First-principles data

At the r²SCAN level, the (1 1 0) face of Br4Cl2ReTl2 (space group No. 12) (11.5 Å film) (remark: not the ground state) shows a VBM depth below vacuum of 6.1 eV.
According to r²SCAN, a neutral vacant Sc site (next to 2 C and 4 N) in CN4Sc5 (space group No. 87) (30-atom cell, from the pure elements) has a defect formation energy of 9.2 eV.
At the HSE06 level, neutral antisite As on the Al sublattice (site 2 of 2) in ordered Ga0.4Al0.6As (space group No. 5) (40-atom cell, from the pure elements) (remark: doubtful: it includes the strain energy of another functional's geometry) shows a defect formation energy of 2.8 eV.
According to r²SCAN, Rh at the Ti position in antiperovskite InNTi3 (1 in 24) has a cell length a of 4.181 Å, an average distance from the dopant site to its 2 nearest neighbors of 2.110 Å and a per-atom volume change ΔV/V0 of -0.029 %.
At the PBEsol level, a (110) slab of Mo4Nb4W3 (about 9 Å thick (on the ordered crystal's own axes), with Ta for the outermost W) shows a density of electronic states g(E) within roughly 0.2 eV on either side of the Fermi level of 0.795 states/eV per atom.
According to HSE06+D3, Se6TiZr2 (space group No. 12) has a cell length a of 14.07 Å, a b lattice parameter of 3.700 Å, a unit-cell edge length c of 8.963 Å, a ρ of 5.251 g/cm³, a mean nearest-neighbour distance of 2.608 Å and a conventional-cell β of 107.4 °.
According to r²SCAN, Ba2LaORuS5 (space group No. 107) (remark: not the ground state) has an average volume per atom of 24 Å³/atom.
According to HSE06+D3(BJ), P substituting for O (site 4 of 4) in Na2MgH4S2O8 (space group P-1) (1 in 16) has a theoretical widest band gap in the vicinity of the Fermi level of 2.739 eV, a theoretical electronic gap between occupied and empty levels of 1.790 eV, a total magnetic moment per cell of 1 μB and a highest spin magnetic moment among all atomic sites of 0.356 μB.
At the LDA level, Hg substituting for Tl in TlSnBr3 (space group R3c) (1 in 6) (remark: doubtful) shows a total magnetic moment per cell of 0.271 μB and a highest spin magnetic moment among all atomic sites of 0.026 μB.
According to LDA, the (1 0 0) face of ordered Ta0.75Nb0.25P (space group No. 44) (4.9 Å film) has an electron work function of 4.4 eV.
According to r²SCAN, the (11-20) face of CoCuIn3 (space group No. 156) (6.6 Å film) has an E_surf of 1.0 J/m^2.
At the HSE06 level, Ga4IrRh2Sr (space group No. 166) shows a density of electronic states g(E) within roughly 0.4 eV on either side of the Fermi level of 0.308 states/eV per atom.
According to r²SCAN, Cl substituting for S in MgCdSTe (space group I212121) (1 in 8) has a cell length a of 6.233 Å, a b lattice parameter of 6.217 Å, a unit-cell edge length c of 12.15 Å, an average distance from the dopant site to its 4 nearest neighbors of 2.842 Å and a per-atom volume change ΔV/V0 of 2.083 %.
According to r²SCAN, neutral antisite Ru on the La sublattice in CoLa2Ru3 (space group No. 166) (24-atom cell) has a density of electronic states g(E) within roughly 0.4 eV on either side of the Fermi level of 1.054 states/eV per atom, a near-EF spin polarization of -23.20 %, a total magnetic moment per cell of 9.374 μB and a highest spin magnetic moment among all atomic sites of 1.644 μB.
At the SevenNet-0 (machine-learned potential) level, Cl substituting for Se (next to 3 Cd and 1 Zn) in Cd3ZnSe2Te2 (space group Pm) (1 in 8) shows an energy of substitution of -0.3 eV.
At the PBEsol level, the (1 1 0) face of UAs (uranium arsenide) (space group No. 221) (14.6 Å film) shows a mean nearest-neighbour distance of 2.946 Å, a vertical distance between the film's topmost and bottommost nuclei of 12.42 Å and a closest atom–atom distance of 2.871 Å.
According to HSE06, orthorhombic strontium stannate (space group No. 62) has a theoretical widest band gap in the vicinity of the Fermi level of 3.583 eV and a theoretical electronic gap between occupied and empty levels of 3.583 eV. Experimentally, it has a band gap of 4.16 eV.
At the BEEF-vdW level, the (10-10) face of Ga3Nb2Pt (space group No. 194) (13.4 Å film) shows an electron work function of 4.2 eV.
According to LDA, Al4Co2PtRu (space group No. 166) has a density of electronic states g(E) within roughly 0.4 eV on either side of the Fermi level of 0.445 states/eV per atom.
At the r²SCAN level, TaMo3Se8 (space group Imm2) shows a density of electronic states g(E) within roughly 0.4 eV on either side of the Fermi level of 0.293 states/eV per atom.
At the r²SCAN level, the (1 1 0) face of Au2GaZr (space group No. 225) (11.6 Å film) shows an E_surf of 1.1 J/m^2.
At the r²SCAN level, a neutral Mg-on-Ni antisite (site 2 of 2) in Mg5CuNi2O8 (space group P4/mmm) (32-atom cell) (remark: doubtful) shows an average outward relaxation of the first-neighbor shell around the defect of -0.008 Å and a maximum host-atom displacement of 0.016 Å.
According to WC, Ba substituting for Y in YB6 (space group Pm-3m) (1 in 4) (remark: doubtful: it includes the strain energy of another functional's geometry) has an energy of substitution of -0.1 eV.
According to LDA, As at the Te position (site 1 of 6) in Bi2SbScTe6 (space group No. 6) (1 in 24) (remark: doubtful: it includes the strain energy of another functional's geometry) has an energy of substitution of 0.9 eV.